Compound, Space group, Case, Functional, Remark, Result
TiSi2, Cmcm, "dissolved Zr, rich limits set by the pure elements or spontaneous vacancies, ignoring other compounds", RPBE on r2SCAN geometries, the same calculation in r2SCAN missed its lab check; this route is in doubt, "activation energy for Ti-vacancy-mediated diffusion at equilibrium under Ti-rich conditions, referenced to the most stable site 7.49 eV; equilibrium activation energy for diffusion by the Ti vacancy mechanism, relative to its most stable site (Si-rich limit) 6.11 eV"
Ti5Si3, P63/mcm, "dissolved Be, rich limits set by the pure elements or spontaneous vacancies, ignoring other compounds", optB86b-vdW on r2SCAN geometries, the same calculation in r2SCAN missed its lab check; this route is in doubt, "activation energy for Ti-vacancy-mediated diffusion at equilibrium under Ti-rich conditions, referenced to the most stable site 6.98 eV; equilibrium activation energy for diffusion by the Ti vacancy mechanism, relative to its most stable site (Si-rich limit) 3.90 eV"
TiSi, Pnma, "dissolved Ag, rich limits set by the pure elements or spontaneous vacancies, ignoring other compounds", r²SCAN, this method missed its lab check, "activation energy for Ti-vacancy-mediated diffusion at equilibrium under Ti-rich conditions, referenced to the most stable site 8.91 eV; equilibrium activation energy for diffusion by the Ti vacancy mechanism, relative to its most stable site (Si-rich limit) 4.68 eV"
TiC, Fm-3m, "dissolved Li, rich limits set by the pure elements or spontaneous vacancies, ignoring other compounds", optB86b-vdW on r2SCAN geometries, the same calculation in r2SCAN missed its lab check; this route is in doubt, "activation energy for Ti-vacancy-mediated diffusion at equilibrium under Ti-rich conditions, referenced to the most stable site 9.61 eV; equilibrium activation energy for diffusion by the Ti vacancy mechanism, relative to its most stable site (C-rich limit) 7.89 eV"
Ti2N, P42/mnm, "dissolved Y, rich limits set by the pure elements or spontaneous vacancies, ignoring other compounds", RPBE on r2SCAN geometries, the same calculation in r2SCAN missed its lab check, "activation energy for Ti-vacancy-mediated diffusion at equilibrium under Ti-rich conditions, referenced to the most stable site 5.42 eV; equilibrium activation energy for diffusion by the Ti vacancy mechanism, relative to its most stable site (N-rich limit) 3.65 eV"
TiN, Fm-3m, "dissolved K, rich limits set by the pure elements or spontaneous vacancies, ignoring other compounds", PBEsol on r2SCAN geometries, the same calculation in r2SCAN missed its lab check, "activation energy for Ti-vacancy-mediated diffusion at equilibrium under Ti-rich conditions, referenced to the most stable site 6.26 eV; equilibrium activation energy for diffusion by the Ti vacancy mechanism, relative to its most stable site (N-rich limit) 3.72 eV"